| compound | space group | system | method | remark | result | lab value |
|---|---|---|---|---|---|---|
| Rh3Ga | Pm-3m | - | HSEsol+SOC | without LO-TO splitting | top optical phonon 242 cm-1 | - |
| Rb2V2BrCl5 | Amm2 | - | WC | not the ground state; doubtful | largest spin moment on one atom 1.881 μB | - |
| Mg3HgS4 | P-43m | - | GAM | - | volume 24 Å³/atom | - |
| CuBC4N4 | P-43m | +1.2% biaxial strain in the (111) plane | r2SCAN meta-GGA | - | static permittivity 3 | - |
| Ta3MoGa2C2 | P3m1 | - | DFT-LDA | - | volume 14 Å³/atom | - |
| GaS (gallium(II) sulfide) | Pnnm | - | AM05 | - | mean electronic relative permittivity 6.939; long-wavelength refractive index (mean over directions) 2.634 | GaS (P63/mmc): refractive index = 2.715 (at 633 nm); GaS (hexagonal, P63/mmc): electronic permittivity = 5.3 (along c) |
| GeSi9 | I-4 | - | GFN1-xTB (tight binding) | without LO-TO splitting | top optical phonon 441 cm-1 | - |
| Ta2Al3Sn | Fmmm | - | r2SCAN meta-GGA | doubtful: the cell and its end members may not have kept one structure | energy of mixing from TaSn2 and TaAl2 in the I4/mcm structure -25.31 meV/atom | - |
| GaAl2BN4 | I-4 | - | TM | - | mean electron mass 0.47 m_e | - |
| Bi6O8S | R-3 | - | DFT (PBEsol) | - | mean electron mass 0.40 m_e | - |
| Zr2SnS2Se4 | P3m1 | - | rev-vdW-DF2 | doubtful: the gap is so narrow that the bands may be inverted | mean electron mass 0.44 m_e | - |
| PS2 | C2/m | - | r²SCAN+D3(BJ) | - | mean distance from the P site to its 5 nearest neighbours 2.412 Å | - |